We ran r²SCAN, over all directions on Sn2Ge2SeS3 [Pm] and found that its CBM effective mass is 0.30 m_e. When HgZnBe2Te4 [I-4] is calculated with HSE06 with spin-orbit coupling where it matters, over all directions, the CBM effective mass is 0.41 m_e. We ran HSE06 with spin-orbit coupling where it matters, over all directions on Hf3OS5 [P21/m] (carriers: electrons) and found that its CBM effective mass is 0.78 m_e. When InSiAsS [R3m] (carriers: electrons) is calculated with HSE06 without spin-orbit coupling, over all directions, the CBM effective mass is 0.35 m_e. When Be4SiAs2Se3 [I-4m2] is calculated with HSE06 with spin-orbit coupling where it matters, over all directions, the CBM effective mass is 0.34 m_e. When NaLu6Sn2N9 [P-31m] (carriers: electrons) is calculated with HSE06 with spin-orbit coupling where it matters, over all directions, the CBM effective mass is 0.38 m_e. When K4BaZn6P6 [P312] is calculated with r²SCAN, over all directions, the CBM effective mass is 0.58 m_e.